Calculated properties

Formula & Space group & Functional & Result \\
\hline
Y-Ni-Sn compound Y₃NiSn₅ & P-62m & r²SCAN & unscreened free-electron (Drude) plasma energy 3.90 eV; unscreened plasma energy (minimum over polarisation directions) 3.14 eV; energy of the lowest plasmon mode 13.69 eV; localized surface plasmon resonance quality factor −ε1/ε2 at 633 nm 0.13; solar absorptance αs (opaque) 40 %; daylight transmittance of a 10 nm film 22 % \\
titanium niobium tin carbide Ti₄Nb₂Sn₃C₃ & C2/c & r²SCAN & number of 5p electrons per tin atom in filled states 2.8; occupied Sn 5p band centre relative to EF -3.73 eV; number of 2p electrons per carbon atom in filled states 3.3; occupied C 2p band centre relative to EF -4.10 eV \\